formula	system	method	remark	7th highest harmonic normal-mode frequency of the gas species with the glass network fixed [1/cm]	8th highest harmonic normal-mode frequency of the gas species with the glass network fixed [1/cm]	9th highest harmonic normal-mode frequency of the gas species with the glass network fixed [1/cm]
amorphous As<sub>2</sub>Se<sub>3</sub> network	one H2O molecule, at rest in the lowest-energy site of one cell, centered 1.5 Å from the nearest atom of the pristine glass, shortest contact H–Se 2.37 Å	r2SCAN+rVV10	a learned potential made the glass	200	140	60